Computed values

r²SCAN+rVV10 gives TiGeSb (P4/nmm) a ΔHf of -0.48 eV/atom. r²SCAN+rVV10 gives HoNi₂B (Pnma) a ΔHf of -0.41 eV/atom. DFT (r2SCAN) gives AuSi (Cmcm) a ΔHf of -0.01 eV/atom. r²SCAN+rVV10 predicts that half-Heusler MgNiSb has a ΔHf of -0.43 eV/atom. r²SCAN+rVV10 predicts that Y4In4O11 (P1) has a ΔHf of -2.78 eV/atom. DFT-PBEsol gives Sn₄As₃ (R3̄m) a ΔHf of -0.09 eV/atom. r²SCAN+rVV10 gives ScGa2Te4 (R-3m) a ΔHf of -0.69 eV/atom. DFT (r2SCAN) gives Er3Ni2Ga4 (C2/m) a ΔHf of -0.71 eV/atom.